{"formula": "HfTa2C3", "sg": "P-3m1", "case": "(10-10) surface, 11.0 Å film", "xc": "DFT-PBE", "E_vac − EF [eV]": 4.57}